Within DFT-r2SCAN, NaCaSiTe3(110) surface (C2/m, #12) is found to have a surface formation energy of 0.32 J/m2.

barium bismuthate (Pnma, #62) was studied in a learned potential, on slabs that it relaxed and DFT didn't, where its Wulff-averaged surface energy from slabs optimized by a machine learning interatomic potential without DFT relaxation equals 0.61 J/m2, its area fraction of the dominant facet family in the Wulff shape (MLIP-relaxed slabs, no DFT relaxation) equals 39 %, its flatness of the Wulff polyhedron based on surface slabs relaxed only with a machine-learned force field equals 1.09, its elongation of the equilibrium crystal shape from slabs relaxed with a machine-learned potential rather than DFT equals 1.1 and its equilibrium morphology sphericity (slabs optimised by ML potential, not by DFT) equals 0.90.

MoTeSe(0001) surface (P-3m1, #164) was studied in r²SCAN+rVV10, where its surface formation energy equals 0.19 J/m2.

Ba2ZnHfSnO3 (P4/nmm, #129) was studied in DFT-r2SCAN, where its formation energy per atom equals -2.34 eV per atom.

Within DFT-r2SCAN, CuAl(100) surface (P2/m, #10) is found to have a surface formation energy of 1.08 J/m2.

Within DFT-r2SCAN, Sc2NiSi6(151) surface (Cmmm, #65) (non-spin-polarized) is found to have a surface formation energy of 1.45 J/m2.

A neutral N monovacancy in Hf13Mo3N16 (R3m, #160) (N-rich growth conditions) was studied in DFT-r2SCAN, where its formation enthalpy equals 1.25 eV.

As measured, ZrSiO4 (zircon, I41/amd) has a bulk modulus of 227.98 GPa (single crystal, 298 K, adiabatic, Hill average from single-crystal elastic constants, ultrasonic pulse). Within DFT-r2SCAN, reidite (ZrSiO4) (I41/a) is found to have a bulk modulus B of 246 GPa.

Within DFT-HSE06, KMgSb (P4/nmm, #129) is found to have a theoretical energy gap of 1.87 eV.

Within DFT-r2SCAN, the (011) surface of CaBi2O5 (Pbca) (remark: may be polar) is found to have a surface formation energy of 0.82 J/m2.

Cu2Ga2Te3S (C2) was studied in r²SCAN+rVV10, where its lowest formation energy of an AB + BA antisite defect pair equals 0.85 eV.

Within r²SCAN+rVV10, Cu16Cd8Sn7MoTe24Se7F (Cm) is found to have a shear modulus of 18 GPa and an elastic modulus of 47 GPa.